Simulation summary

| formula | symmetry | theory | E_f [eV/atom] |
|---|---|---|---|
| C2F6O6SSeZn | R3, no. 146 | rVV10 | -1.30 |